Relaxed structures from a DFT study of C on Si's site at the Si core of the basal 90° Shockley partial in SiC (P63mc)

They can include metastable forms and reference structures, such as a clean host or a free molecule. Learned potentials proposed many of the starting structures, and made any amorphous part.

The defect in the dipole's cell (C449Si447, charge -2), relaxed in r2SCAN:
896
Lattice="19.5527 -20.1928 -1.5565 17.7566 20.1928 1.5522 0 0 12.3107" pbc="T T T"
Si 8.972 -2.385 -0.186
C 8.889 -5.506 -0.063
Si 30.342 -2.054 -0.076
C 17.574 -17.964 -0.02
Si 19.367 -17.34 -0.01
C 19.456 -15.447 -0.013
Si 15.945 -14.798 -0.013
Si 21.245 -14.826 -0.013
C 15.977 -12.906 -0.012
C 21.292 -12.92 -0.013
Si 14.213 -12.283 -0.014
Si 19.519 -12.29 -0.012
Si 24.858 -12.309 -0.019
C 14.207 -10.406 -0.014
C 19.523 -10.395 -0.011
C 24.867 -10.395 -0.013
Si 12.432 -9.796 -0.015
Si 17.745 -9.768 -0.012
Si 23.085 -9.754 -0.012
Si 28.432 -9.757 -0.015
C 12.412 -7.92 -0.019
C 17.72 -7.874 -0.011
C 23.075 -7.843 -0.009
C 28.44 -7.828 -0.008
Si 8.884 -7.356 -0.035
Si 14.172 -7.285 -0.013
Si 19.49 -7.241 -0.009
Si 24.857 -7.197 -0.007
Si 30.231 -7.199 -0.017
C 14.13 -5.407 -0.009
C 19.436 -5.351 -0.006
C 24.828 -5.285 -0.001
C 30.254 -5.284 -0.023
Si 10.644 -4.888 -0.019
Si 5.406 -4.811 -0.022
Si 15.875 -4.748 -0.006
Si 21.202 -4.706 -0.007
Si 32.066 -4.668 -0.014
Si 26.616 -4.617 0.033
C 10.652 -3.056 -0.009
C 5.486 -2.926 -0.019
C 15.776 -2.857 0.002
C 21.089 -2.811 -0.008
C 32.137 -2.754 -0.024
Si 13.99 -2.253 0.004
Si 3.783 -2.234 0.01
Si 19.27 -2.197 -0.003
Si 24.649 -2.117 0.015
C 13.784 -0.365 0.028
C 19.06 -0.312 0
C 36.005 -0.303 -0.009
C 26.563 -2.686 0.094
C 4.046 -0.345 0.07
Si 5.925 0.248 0.124
Si 11.988 0.231 0.072
Si 27.176 0.532 0.392
Si 9.4 0.208 1.201
C 8.069 -3.028 1.362
Si 25.087 0.53 1.411
C 8.964 2.098 1.413
C 20.227 -17.979 1.53
Si 22.032 -17.364 1.533
C 22.121 -15.465 1.528
C 16.81 -15.431 1.524
Si 18.588 -14.812 1.525
Si 23.921 -14.849 1.522
C 13.332 -12.886 1.526
C 18.632 -12.912 1.527
C 23.961 -12.936 1.522
Si 16.864 -12.284 1.525
Si 22.185 -12.295 1.526
C 11.551 -10.417 1.524
C 16.863 -10.399 1.526
C 22.193 -10.392 1.527
C 27.541 -10.405 1.524
Si 9.776 -9.813 1.524
Si 15.087 -9.78 1.526
Si 20.411 -9.761 1.528
Si 25.761 -9.752 1.526
C 9.765 -7.947 1.511
C 15.063 -7.895 1.525
C 20.391 -7.86 1.53
C 25.761 -7.829 1.531
Si 11.53 -7.328 1.525
Si 16.825 -7.258 1.529
Si 22.167 -7.225 1.53
Si 27.548 -7.183 1.536
C 6.255 -5.458 1.515
C 11.509 -5.466 1.529
C 16.773 -5.372 1.532
C 22.119 -5.329 1.533
C 27.555 -5.262 1.549
Si 8.028 -4.877 1.457
Si 13.242 -4.787 1.53
Si 18.528 -4.726 1.533
Si 23.894 -4.674 1.536
Si 29.381 -4.642 1.525
C 2.882 -2.871 1.541
C 13.168 -2.897 1.542
C 18.416 -2.833 1.536
C 23.78 -2.779 1.54
C 29.449 -2.741 1.516
Si 6.368 -2.356 1.526
Si 11.396 -2.309 1.526
Si 16.613 -2.216 1.543
Si 21.945 -2.174 1.536
Si 33.101 -2.161 1.519
C 1.335 -0.316 1.549
C 21.706 -0.291 1.531
C 33.33 -0.275 1.475
Si 19.903 0.328 1.541
Si 35.14 0.342 1.509
Si 29.908 0.409 1.459
C 3.35 2.195 1.55
C 19.728 2.221 1.543
C 30.083 2.289 1.548
Si 5.175 2.797 1.541
Si 10.747 2.76 1.517
Si 16.153 2.822 1.546
Si 21.475 2.863 1.542
Si 31.858 2.891 1.533
C 5.25 4.7 1.536
C 10.689 4.663 1.531
C 16.069 4.714 1.544
C 21.401 4.749 1.547
C 31.926 4.777 1.54
Si 7.056 5.31 1.51
Si 12.468 5.318 1.539
Si 17.84 5.356 1.544
Si 28.438 5.433 1.536
C 7.084 7.233 1.527
C 12.447 7.23 1.541
C 17.8 7.252 1.544
C 23.123 7.28 1.549
C 28.435 7.305 1.536
Si 10.656 7.857 1.538
Si 16.014 7.873 1.544
Si 21.346 7.886 1.546
Si 26.659 7.905 1.548
C 10.658 9.777 1.542
C 16.006 9.768 1.544
C 21.33 9.764 1.543
C 26.648 9.769 1.539
Si 14.227 10.408 1.543
Si 19.559 10.397 1.544
Si 24.871 10.378 1.541
C 24.867 12.247 1.535
C 14.248 12.316 1.544
C 19.571 12.288 1.544
Si 16.037 12.936 1.545
Si 21.346 12.899 1.542
C 16.09 14.828 1.547
C 21.387 14.78 1.543
Si 17.885 15.453 1.548
Si 16.247 18.001 1.55
Si 27.656 -2.088 1.612
C 11.153 -0.421 1.592
C 16.394 -0.33 1.56
Si 3.144 0.307 1.569
Si 14.571 0.286 1.584
C 14.381 2.179 1.551
C 24.914 2.383 1.556
Si 26.669 2.985 1.61
C 26.671 4.84 1.575
Si 23.154 5.4 1.553
C 17.996 17.347 1.554
C 6.74 -0.522 1.76
C 28.151 -0.24 1.753
C 8.273 -0.526 2.472
Si 8.806 -2.355 2.905
Si 8.883 -7.342 3.045
C 8.878 -5.482 3.02
Si 10.618 -4.832 3.049
C 24.42 -0.236 3.012
C 30.81 -0.246 2.97
Si 32.552 0.366 3.035
Si 7.937 2.724 2.972
C 7.955 4.645 3.027
C 17.572 -17.964 3.061
Si 19.362 -17.342 3.064
C 19.455 -15.447 3.065
Si 15.956 -14.786 3.064
Si 21.244 -14.823 3.066
C 15.985 -12.898 3.066
C 21.291 -12.918 3.064
Si 14.216 -12.281 3.066
Si 19.519 -12.289 3.066
Si 24.859 -12.31 3.059
C 14.209 -10.407 3.066
C 19.523 -10.394 3.067
C 24.868 -10.396 3.065
Si 12.435 -9.801 3.063
Si 17.745 -9.767 3.066
Si 23.086 -9.755 3.066
Si 28.432 -9.756 3.065
C 12.418 -7.931 3.059
C 17.72 -7.874 3.068
C 23.076 -7.843 3.069
C 28.44 -7.827 3.074
Si 14.174 -7.286 3.063
Si 19.489 -7.242 3.069
Si 24.858 -7.197 3.07
Si 30.23 -7.198 3.074
C 14.133 -5.408 3.064
C 19.436 -5.351 3.072
C 24.831 -5.287 3.072
C 30.258 -5.28 3.08
Si 5.406 -4.817 3.064
Si 15.875 -4.747 3.071
Si 21.201 -4.706 3.072
Si 32.081 -4.689 3.072
Si 26.621 -4.617 3.079
C 5.491 -2.941 3.072
C 10.574 -2.937 3.056
C 15.773 -2.854 3.079
C 21.085 -2.814 3.074
C 32.174 -2.798 3.073
C 26.573 -2.685 3.087
Si 3.778 -2.245 3.08
Si 13.981 -2.247 3.086
Si 19.268 -2.198 3.076
Si 24.688 -2.118 3.051
Si 30.406 -2.104 3.055
C 3.965 -0.35 3.111
C 13.7 -0.365 3.14
C 19.052 -0.313 3.074
C 35.981 -0.299 3.067
Si 5.756 0.245 3.145
Si 0.49 0.327 3.09
Si 17.25 0.312 3.087
Si 22.564 0.359 3.055
C 6.063 2.134 3.067
C 11.66 2.121 3.086
C 17.071 2.206 3.083
C 22.358 2.246 3.085
C 32.709 2.256 3.067
Si 13.45 2.784 3.09
Si 18.828 2.843 3.081
Si 24.077 2.926 3.107
Si 34.487 2.873 3.072
Si 29.281 2.99 3.084
C 13.377 4.684 3.081
C 18.745 4.731 3.082
C 24.037 4.798 3.104
C 29.306 4.844 3.078
Si 9.757 5.28 3.065
Si 15.157 5.337 3.083
Si 20.505 5.372 3.085
Si 25.791 5.437 3.111
Si 31.078 5.431 3.078
C 9.763 7.211 3.076
C 15.124 7.241 3.083
C 20.466 7.262 3.084
C 25.776 7.305 3.092
Si 7.981 7.865 3.07
Si 13.334 7.864 3.082
Si 18.685 7.879 3.083
Si 24 7.899 3.087
Si 29.317 7.909 3.078
C 13.332 9.772 3.083
C 18.673 9.766 3.082
C 23.986 9.766 3.081
Si 11.552 10.425 3.082
Si 16.898 10.402 3.083
Si 22.213 10.389 3.082
C 11.566 12.348 3.084
C 16.916 12.3 3.083
C 22.217 12.269 3.08
Si 18.697 12.921 3.084
Si 23.991 12.867 3.073
Si 13.361 12.961 3.081
C 18.749 14.809 3.086
C 13.403 14.861 3.08
Si 20.534 15.43 3.084
Si 15.213 15.474 3.084
C 15.314 17.371 3.084
Si 18.903 17.984 3.093
Si 11.82 0.221 3.187
C 27.53 2.371 3.156
Si 27.885 0.56 3.456
Si 8.332 0.217 4.296
C 8.054 -3.007 4.495
Si 29.973 0.537 4.459
C 8.792 2.083 4.503
C 20.224 -17.976 4.605
Si 22.033 -17.356 4.611
C 22.12 -15.461 4.603
C 16.81 -15.434 4.603
Si 23.919 -14.851 4.596
Si 18.59 -14.81 4.606
C 13.33 -12.892 4.606
C 18.632 -12.911 4.605
C 23.961 -12.936 4.598
Si 16.865 -12.283 4.606
Si 22.185 -12.295 4.603
C 11.552 -10.416 4.604
C 16.863 -10.397 4.606
C 22.193 -10.392 4.605
C 27.54 -10.405 4.6
Si 9.777 -9.813 4.599
Si 15.088 -9.777 4.604
Si 20.411 -9.761 4.606
Si 25.761 -9.75 4.604
C 9.766 -7.949 4.584
C 15.062 -7.892 4.604
C 20.393 -7.859 4.607
C 25.76 -7.826 4.609
Si 11.529 -7.326 4.589
Si 16.824 -7.257 4.606
Si 22.17 -7.221 4.608
Si 27.543 -7.174 4.614
C 6.256 -5.463 4.597
C 11.507 -5.46 4.582
C 16.773 -5.371 4.61
C 22.126 -5.323 4.611
C 27.534 -5.24 4.628
Si 8.019 -4.867 4.556
Si 13.249 -4.799 4.604
Si 18.528 -4.725 4.611
Si 23.905 -4.667 4.61
Si 29.338 -4.599 4.608
C 2.882 -2.865 4.62
C 13.183 -2.919 4.614
C 18.415 -2.833 4.615
C 23.814 -2.764 4.605
C 29.337 -2.626 4.603
Si 11.415 -2.363 4.626
Si 6.371 -2.296 4.608
Si 16.614 -2.216 4.618
Si 21.955 -2.172 4.607
Si 33.117 -2.169 4.604
C 1.344 -0.317 4.64
C 16.408 -0.33 4.625
C 21.699 -0.292 4.585
C 33.345 -0.279 4.599
Si 14.596 0.288 4.641
Si 19.897 0.328 4.605
Si 35.146 0.343 4.614
Si 25.132 0.387 4.614
C 3.361 2.19 4.633
C 14.396 2.182 4.624
C 19.723 2.221 4.62
C 24.963 2.284 4.639
C 30.148 2.386 4.611
Si 10.677 2.687 4.597
Si 5.195 2.785 4.63
Si 16.161 2.825 4.622
Si 21.468 2.864 4.622
Si 31.898 2.936 4.611
C 10.655 4.622 4.611
C 5.256 4.69 4.615
C 16.074 4.716 4.62
C 21.398 4.75 4.624
C 31.945 4.808 4.615
Si 7.062 5.295 4.587
Si 12.451 5.298 4.617
Si 17.842 5.357 4.621
Si 23.148 5.412 4.631
Si 28.434 5.441 4.629
C 7.086 7.225 4.605
C 12.439 7.219 4.618
C 17.802 7.253 4.622
C 23.12 7.287 4.627
C 28.432 7.311 4.621
Si 10.655 7.858 4.615
Si 16.015 7.873 4.621
Si 21.344 7.889 4.624
Si 26.658 7.907 4.628
C 10.658 9.777 4.619
C 16.007 9.769 4.621
C 21.329 9.766 4.621
C 26.646 9.769 4.617
Si 14.228 10.41 4.62
Si 19.558 10.397 4.622
Si 24.872 10.381 4.618
C 14.248 12.318 4.621
C 19.57 12.287 4.622
C 24.867 12.252 4.612
Si 16.036 12.936 4.622
Si 21.345 12.898 4.62
C 16.089 14.829 4.623
C 21.385 14.778 4.621
Si 17.885 15.456 4.625
C 17.993 17.352 4.63
Si 16.24 18.001 4.625
Si 27.386 -2.062 4.682
C 6.587 -0.401 4.688
Si 3.166 0.302 4.665
Si 26.677 2.965 4.685
C 26.67 4.827 4.654
C 11.024 -0.534 4.836
C 26.908 -0.232 4.826
C 9.48 -0.554 5.512
Si 8.972 -2.385 5.97
C 17.574 -17.964 6.139
Si 19.367 -17.34 6.147
C 19.456 -15.447 6.144
Si 15.948 -14.796 6.142
Si 21.245 -14.826 6.143
C 15.979 -12.904 6.142
C 21.292 -12.92 6.143
Si 14.214 -12.28 6.143
Si 19.519 -12.289 6.144
Si 24.858 -12.309 6.136
C 14.207 -10.404 6.142
C 19.523 -10.395 6.144
C 24.867 -10.395 6.142
Si 12.433 -9.795 6.141
Si 17.745 -9.768 6.145
Si 23.086 -9.754 6.144
Si 28.432 -9.757 6.141
C 12.412 -7.92 6.136
C 17.72 -7.873 6.145
C 23.076 -7.842 6.147
C 28.44 -7.827 6.148
Si 8.884 -7.355 6.12
Si 14.172 -7.285 6.143
Si 19.49 -7.241 6.147
Si 24.858 -7.195 6.148
Si 30.231 -7.198 6.14
C 8.889 -5.506 6.092
C 14.13 -5.407 6.147
C 19.437 -5.35 6.149
C 30.256 -5.281 6.136
Si 10.644 -4.888 6.136
Si 5.405 -4.811 6.134
Si 15.875 -4.748 6.15
Si 21.203 -4.705 6.149
Si 32.076 -4.682 6.143
C 10.652 -3.056 6.146
C 5.485 -2.925 6.136
C 21.09 -2.81 6.148
C 32.157 -2.781 6.137
Si 30.371 -2.103 6.13
C 24.242 -0.259 6.114
C 30.641 -0.215 6.091
Si 22.498 0.351 6.136
Si 32.491 0.378 6.124
C 11.685 2.124 6.142
C 32.701 2.258 6.148
Si 7.945 2.723 6.09
C 7.958 4.647 6.126
Si 9.758 5.286 6.145
Si 7.981 7.866 6.147
C 24.831 -5.282 6.155
Si 26.621 -4.611 6.192
C 15.776 -2.857 6.157
Si 13.99 -2.253 6.159
Si 3.782 -2.234 6.165
Si 19.27 -2.197 6.152
Si 24.65 -2.113 6.175
C 13.785 -0.365 6.183
C 4.045 -0.345 6.225
C 19.06 -0.312 6.156
C 35.987 -0.302 6.153
Si 11.989 0.231 6.227
Si 0.481 0.328 6.167
Si 17.244 0.311 6.168
C 6.096 2.142 6.183
C 17.068 2.205 6.164
C 22.352 2.246 6.158
C 27.528 2.346 6.238
Si 13.462 2.797 6.154
Si 18.827 2.84 6.161
Si 24.077 2.929 6.163
Si 29.281 2.946 6.167
Si 34.482 2.866 6.152
C 13.383 4.691 6.156
C 18.743 4.73 6.161
C 24.036 4.799 6.165
C 29.3 4.817 6.164
Si 15.16 5.34 6.157
Si 20.505 5.371 6.163
Si 25.794 5.43 6.189
Si 31.072 5.419 6.156
C 9.764 7.214 6.153
C 15.126 7.243 6.159
C 20.466 7.261 6.162
C 25.777 7.301 6.172
Si 13.335 7.863 6.156
Si 18.685 7.879 6.161
Si 24 7.898 6.166
Si 29.318 7.911 6.159
C 13.333 9.77 6.158
C 18.672 9.766 6.161
C 23.987 9.766 6.158
Si 11.553 10.42 6.159
Si 16.897 10.403 6.161
Si 22.214 10.388 6.159
C 11.571 12.339 6.162
C 16.915 12.301 6.162
C 22.217 12.268 6.158
Si 18.697 12.922 6.161
Si 23.991 12.864 6.153
Si 13.365 12.955 6.163
C 18.748 14.81 6.163
C 13.412 14.852 6.166
Si 20.534 15.432 6.163
Si 15.218 15.471 6.165
C 15.324 17.367 6.167
Si 18.902 17.984 6.174
C 26.57 -2.677 6.258
Si 5.925 0.248 6.279
Si 27.194 0.531 6.571
Si 9.4 0.208 7.356
C 8.069 -3.028 7.517
Si 8.028 -4.877 7.612
Si 25.094 0.525 7.572
C 8.964 2.098 7.568
C 20.228 -17.979 7.686
Si 22.034 -17.363 7.689
C 22.121 -15.465 7.684
C 16.809 -15.431 7.68
Si 18.588 -14.812 7.682
Si 23.922 -14.849 7.678
C 13.333 -12.889 7.682
C 18.631 -12.912 7.683
C 23.961 -12.936 7.677
Si 16.863 -12.288 7.682
Si 22.185 -12.295 7.681
C 11.552 -10.416 7.681
C 16.862 -10.401 7.683
C 22.193 -10.391 7.682
C 27.541 -10.405 7.679
Si 9.776 -9.812 7.679
Si 15.087 -9.78 7.682
Si 20.411 -9.761 7.683
Si 25.761 -9.752 7.681
C 9.765 -7.947 7.667
C 15.063 -7.896 7.681
C 20.391 -7.86 7.685
C 25.762 -7.828 7.686
Si 11.53 -7.327 7.681
Si 16.825 -7.258 7.684
Si 22.167 -7.225 7.686
Si 27.548 -7.182 7.692
C 6.255 -5.458 7.67
C 11.509 -5.466 7.684
C 16.773 -5.372 7.688
C 22.119 -5.329 7.688
C 27.557 -5.261 7.706
Si 13.243 -4.787 7.685
Si 18.528 -4.726 7.688
Si 23.894 -4.673 7.692
Si 29.384 -4.642 7.693
C 2.881 -2.87 7.696
C 13.168 -2.896 7.697
C 18.415 -2.833 7.692
C 23.779 -2.78 7.696
C 29.458 -2.741 7.699
Si 6.368 -2.356 7.681
Si 11.396 -2.309 7.682
Si 16.613 -2.216 7.698
Si 21.943 -2.174 7.692
Si 33.099 -2.164 7.684
C 11.153 -0.421 7.748
C 1.334 -0.316 7.704
C 16.394 -0.33 7.715
C 21.7 -0.292 7.692
C 33.314 -0.277 7.675
Si 3.143 0.308 7.723
Si 14.571 0.286 7.739
Si 19.899 0.328 7.699
Si 35.135 0.342 7.686
Si 29.94 0.42 7.701
C 3.35 2.195 7.705
C 14.38 2.18 7.706
C 19.727 2.222 7.7
C 30.097 2.301 7.698
C 24.926 2.38 7.716
Si 5.175 2.797 7.696
Si 10.747 2.76 7.672
Si 16.153 2.822 7.702
Si 21.474 2.863 7.699
Si 31.869 2.897 7.689
C 5.25 4.7 7.691
C 10.689 4.663 7.686
C 16.069 4.714 7.699
C 21.4 4.749 7.703
C 26.677 4.827 7.741
C 31.93 4.782 7.694
Si 7.056 5.31 7.665
Si 12.468 5.318 7.694
Si 17.839 5.356 7.7
Si 23.153 5.4 7.71
Si 28.438 5.44 7.705
C 7.084 7.233 7.682
C 12.447 7.23 7.697
C 17.8 7.252 7.7
C 23.122 7.28 7.705
C 28.434 7.31 7.7
Si 10.656 7.858 7.693
Si 16.014 7.872 7.699
Si 21.345 7.886 7.701
Si 26.659 7.907 7.706
C 10.658 9.777 7.697
C 16.006 9.768 7.7
C 21.33 9.764 7.699
C 26.647 9.77 7.695
Si 14.227 10.408 7.7
Si 19.558 10.397 7.699
Si 24.871 10.379 7.696
C 24.867 12.247 7.69
C 14.248 12.315 7.703
C 19.571 12.288 7.699
Si 16.036 12.935 7.702
Si 21.346 12.9 7.697
C 16.089 14.828 7.704
C 21.386 14.78 7.698
Si 17.884 15.453 7.704
C 17.993 17.348 7.71
Si 16.243 18 7.707
Si 27.668 -2.078 7.784
Si 26.689 2.964 7.781
C 6.74 -0.522 7.914
C 28.188 -0.225 7.962
C 8.273 -0.526 8.627
Si 8.806 -2.355 9.06
Si 7.937 2.724 9.127
C 17.574 -17.962 9.218
Si 19.364 -17.341 9.22
C 19.456 -15.446 9.221
Si 15.945 -14.802 9.219
Si 21.244 -14.822 9.222
C 15.978 -12.909 9.222
C 21.291 -12.918 9.22
Si 14.214 -12.285 9.223
Si 19.518 -12.289 9.221
Si 24.86 -12.31 9.214
C 14.209 -10.409 9.222
C 19.523 -10.394 9.222
C 24.868 -10.396 9.22
Si 12.435 -9.8 9.219
Si 17.744 -9.769 9.222
Si 23.086 -9.755 9.222
Si 28.432 -9.756 9.22
C 12.418 -7.93 9.214
C 17.72 -7.875 9.223
C 23.075 -7.843 9.224
C 28.441 -7.828 9.23
Si 8.883 -7.342 9.201
Si 14.174 -7.286 9.219
Si 19.489 -7.242 9.224
Si 24.858 -7.197 9.226
Si 30.231 -7.2 9.23
C 8.878 -5.482 9.175
C 14.133 -5.408 9.22
C 19.435 -5.352 9.227
C 24.831 -5.288 9.227
C 30.257 -5.285 9.24
Si 5.406 -4.817 9.22
Si 10.618 -4.832 9.205
Si 15.875 -4.747 9.226
Si 21.2 -4.707 9.227
Si 32.072 -4.674 9.229
Si 26.62 -4.617 9.235
C 5.491 -2.941 9.228
C 10.574 -2.937 9.211
C 15.773 -2.853 9.234
C 21.083 -2.815 9.229
C 32.155 -2.768 9.235
C 26.571 -2.684 9.245
Si 3.779 -2.245 9.235
Si 13.981 -2.247 9.241
Si 19.267 -2.199 9.232
Si 24.688 -2.121 9.206
C 19.049 -0.314 9.231
C 35.989 -0.299 9.228
C 24.427 -0.239 9.169
Si 0.495 0.327 9.248
Si 17.249 0.312 9.243
Si 22.567 0.358 9.212
Si 32.525 0.385 9.239
C 6.064 2.134 9.222
C 11.66 2.121 9.242
C 17.07 2.206 9.239
C 22.361 2.246 9.24
C 32.716 2.263 9.224
Si 13.45 2.784 9.245
Si 18.827 2.843 9.236
Si 34.49 2.875 9.231
Si 29.305 2.979 9.242
C 7.955 4.646 9.182
C 13.377 4.683 9.236
C 18.744 4.732 9.238
C 29.316 4.832 9.244
Si 9.757 5.28 9.22
Si 15.157 5.337 9.239
Si 20.504 5.373 9.24
Si 31.081 5.428 9.234
C 9.763 7.211 9.231
C 15.124 7.241 9.238
C 20.466 7.262 9.24
C 25.775 7.304 9.248
Si 7.981 7.865 9.225
Si 13.334 7.864 9.238
Si 18.685 7.879 9.238
Si 23.999 7.899 9.243
Si 29.318 7.91 9.238
C 13.332 9.772 9.239
C 18.672 9.766 9.238
C 23.986 9.767 9.236
Si 11.552 10.424 9.237
Si 16.898 10.403 9.238
Si 22.213 10.389 9.237
C 11.566 12.348 9.24
C 16.916 12.3 9.24
C 22.217 12.269 9.235
Si 18.697 12.921 9.239
Si 23.991 12.867 9.229
Si 13.361 12.961 9.241
C 18.749 14.809 9.241
C 13.403 14.862 9.243
Si 20.534 15.43 9.239
Si 15.213 15.474 9.243
C 15.313 17.371 9.245
Si 18.902 17.985 9.249
Si 30.384 -2.057 9.26
C 3.966 -0.35 9.264
C 13.7 -0.365 9.296
C 30.726 -0.126 9.338
Si 5.757 0.245 9.299
Si 11.82 0.221 9.342
C 27.571 2.34 9.335
Si 24.081 2.926 9.261
C 24.036 4.798 9.259
Si 25.791 5.435 9.266
Si 28.055 0.561 9.723
Si 8.332 0.217 10.451
C 29.952 0.595 10.565
C 9.766 -7.949 10.739
Si 11.529 -7.325 10.745
C 11.507 -5.46 10.737
Si 8.019 -4.867 10.711
C 8.054 -3.007 10.651
C 21.699 -0.294 10.739
C 8.793 2.083 10.658
C 30.133 2.197 10.735
Si 7.062 5.295 10.742
C 20.227 -17.976 10.76
Si 22.035 -17.356 10.766
C 22.121 -15.461 10.758
C 16.806 -15.436 10.759
Si 23.919 -14.851 10.752
Si 18.588 -14.81 10.76
C 13.328 -12.902 10.76
C 18.63 -12.912 10.76
C 23.961 -12.936 10.753
Si 16.862 -12.288 10.76
Si 22.185 -12.296 10.758
C 11.553 -10.417 10.758
C 16.862 -10.4 10.76
C 22.193 -10.393 10.76
C 27.54 -10.406 10.755
Si 9.777 -9.814 10.754
Si 15.087 -9.778 10.759
Si 20.411 -9.762 10.761
Si 25.761 -9.751 10.759
C 15.062 -7.893 10.759
C 20.392 -7.859 10.763
C 25.759 -7.828 10.764
Si 16.824 -7.258 10.761
Si 22.17 -7.222 10.764
Si 27.542 -7.177 10.769
C 6.256 -5.464 10.752
C 16.772 -5.371 10.765
C 22.125 -5.325 10.766
C 27.531 -5.245 10.783
Si 13.248 -4.799 10.759
Si 18.528 -4.726 10.766
Si 23.903 -4.669 10.765
Si 29.333 -4.604 10.763
C 2.885 -2.866 10.776
C 13.183 -2.919 10.769
C 18.414 -2.833 10.77
C 23.811 -2.768 10.759
C 29.313 -2.642 10.754
Si 11.415 -2.363 10.781
Si 6.372 -2.296 10.763
Si 16.614 -2.216 10.774
Si 21.954 -2.174 10.761
Si 33.118 -2.154 10.762
Si 27.389 -2.069 10.838
C 6.587 -0.402 10.843
C 1.352 -0.317 10.794
C 16.407 -0.33 10.781
C 33.361 -0.272 10.759
Si 3.17 0.302 10.819
Si 14.596 0.288 10.796
Si 19.897 0.327 10.76
Si 35.154 0.346 10.773
Si 25.166 0.391 10.753
C 3.363 2.19 10.789
C 14.396 2.182 10.779
C 19.723 2.221 10.774
C 24.973 2.285 10.789
Si 10.677 2.687 10.753
Si 5.196 2.786 10.786
Si 16.16 2.825 10.778
Si 21.468 2.863 10.775
Si 31.876 2.892 10.763
Si 26.688 2.963 10.838
C 10.655 4.622 10.766
C 5.257 4.69 10.771
C 16.074 4.716 10.776
C 21.397 4.75 10.779
C 26.671 4.826 10.806
C 31.925 4.777 10.769
Si 12.451 5.298 10.773
Si 17.842 5.357 10.777
Si 23.146 5.412 10.785
Si 28.436 5.434 10.784
C 7.086 7.225 10.761
C 12.439 7.219 10.774
C 17.801 7.253 10.777
C 23.118 7.288 10.781
C 28.433 7.305 10.777
Si 10.655 7.858 10.771
Si 16.015 7.873 10.776
Si 21.343 7.889 10.779
Si 26.659 7.906 10.782
C 10.658 9.777 10.774
C 16.007 9.769 10.777
C 21.329 9.766 10.776
C 26.647 9.769 10.772
Si 14.228 10.411 10.777
Si 19.557 10.398 10.777
Si 24.872 10.381 10.773
C 14.248 12.319 10.779
C 19.57 12.287 10.777
C 24.868 12.252 10.767
Si 16.037 12.937 10.779
Si 21.345 12.898 10.775
C 16.089 14.83 10.78
C 21.386 14.778 10.776
Si 17.885 15.456 10.781
C 17.995 17.351 10.787
Si 16.243 18.002 10.784
C 11.024 -0.534 10.992
C 26.97 -0.225 10.977
C 9.48 -0.554 11.667
C 30.537 -0.123 12.045
Si 32.451 0.388 12.242
Si 7.945 2.722 12.246
C 24.258 -0.26 12.251
Si 0.49 0.328 12.32
Si 17.245 0.311 12.323
Si 22.507 0.349 12.282
C 6.096 2.142 12.338
C 11.685 2.124 12.298
C 17.068 2.205 12.319
C 22.353 2.245 12.308
C 32.697 2.259 12.303
Si 13.462 2.797 12.309
Si 18.827 2.84 12.316
Si 24.075 2.929 12.312
Si 29.28 2.89 12.3
Si 34.477 2.865 12.306
C 7.958 4.647 12.281
C 13.383 4.691 12.312
C 18.743 4.73 12.316
C 24.034 4.8 12.316
C 29.305 4.78 12.303
Si 9.758 5.286 12.3
Si 15.16 5.34 12.313
Si 20.504 5.371 12.318
Si 25.791 5.435 12.338
Si 31.067 5.405 12.309
C 9.764 7.214 12.308
C 15.126 7.243 12.314
C 20.466 7.261 12.318
C 25.774 7.304 12.323
Si 7.981 7.865 12.303
Si 13.335 7.863 12.312
Si 18.685 7.879 12.317
Si 23.999 7.899 12.32
Si 29.319 7.91 12.312
C 13.333 9.769 12.314
C 18.672 9.766 12.316
C 23.986 9.767 12.313
Si 11.554 10.42 12.314
Si 16.898 10.403 12.316
Si 22.213 10.389 12.314
C 11.572 12.338 12.318
C 16.916 12.301 12.317
C 22.217 12.268 12.313
Si 18.697 12.921 12.316
Si 23.991 12.864 12.308
Si 13.363 12.962 12.318
C 18.749 14.81 12.318
C 13.407 14.865 12.321
Si 20.535 15.432 12.318
Si 15.216 15.476 12.32
C 15.323 17.371 12.323
Si 18.906 17.984 12.329
C 27.515 2.344 12.394
